Simulation summary

[r²SCAN on HSE06 geometries] monoclinic hafnium oxide in P2₁/c, Sn_{Hf}–Sr_{Hf}, charge -1, spin 1/2, about C1 symmetry, nucleus: Hf with 7 O at 2.04 to 2.21 Å, 2.17 Å from the atom with the most spin (remark: this charge is never the stable one): atomic spin population (Voronoi partitioning) = -0.006 electrons
[r²SCAN on HSE06 geometries] 4H-SiC in P63mc, Os on Si's site, 4H polytype, charge -1, spin 1/2, on the hexagonal site of Si, about Cs symmetry, nucleus: C with 4 Si at 1.88 to 1.90 Å, 4.77 Å from the atom with the most spin, mean of 2 alike: atomic spin population (Voronoi partitioning) = 0.018 electrons